DFT results

* monoclinic ZrO2 in P21/c, Cl on O's site next to Ta on Zr's site, charge -1, spin 1/2, on the O site with 3 Zr at a mean 2.09 Å, about C1 symmetry, nucleus: Zr with 7 O at 2.07 to 2.30 Å, 3.39 Å from the atom with the most spin: HSE06 (remark: hardly checked against measurements for such a metal; this charge is never the stable one; the isotropic part is numerically unsure by about 3 MHz; the isotropic part lacks core polarization) zirconium-91 principal hyperfine coupling (smallest in magnitude) -5.72 MHz, ⁹¹Zr principal hyperfine coupling constant of intermediate magnitude -7.20 MHz, largest-magnitude principal value of the ⁹¹Zr hyperfine tensor -7.75 MHz